DFT results

YScTe2SeS (P1), temperature: 300 / Boltzmann equation in r²SCAN / average lattice thermal conductivity at 300 K from the Boltzmann transport equation with r2SCAN 1.35 W/(m K) / lowest directional κL at 300 K (r2SCAN, phonon BTE) 0.90 W/(m K) / max-to-min anisotropy ratio of the phonon thermal conductivity at 300 K from r²SCAN BTE calculations 1.86 / mean relative phonon linewidth at 300 K (BTE, r2SCAN) 3.57 % / relative coherence contribution to the lattice thermal conductivity at 300 K (BTE, r2SCAN) 8.74 %
Hf(SeO3)2 (P-3) / r²SCAN+rVV10 / bulk modulus 27 GPa
Li11O6 (P63/mmc) / r2SCAN meta-GGA / ΔHf -1.9 eV atom⁻¹
Zn3BeSe4 (P-43m), (100) surface / r²SCAN+rVV10 / γ_surf 0.8 J/m²
LiCuMgGeTe4 (I-4) / r²SCAN with the gap of HSE06, with independent particles / Im(ñ) of the film at 248 nm 1.45 / film n at 248 nm 2.75
Rb6PdH2 (rubidium palladium hydride) (C2/m) / r²SCAN+rVV10 / bulk modulus 4 GPa
V3P5 (vanadium phosphide) (Cm) / r2SCAN meta-GGA / ΔHf -0.7 eV atom⁻¹
Mg2MnNb2O8 (C2/c) / r²SCAN+U / calculated bandgap energy 2.9 eV